Calculated properties

r2SCAN+rVV10 predicts that C8H10Br2N6O2Zn (P-1) has an electron effective mass of 11.00 electron masses.
r2SCAN+rVV10 predicts that C20H20CdN2O8 (P-1) has an electron effective mass of 4.60 electron masses.
r2SCAN+rVV10 gives SrCa2SnTe4 (P2/m) an electron effective mass of 0.39 electron masses.
r2SCAN+U+rVV10 gives MnCaTlBr5 (C2/c) an electron effective mass of 1.50 electron masses.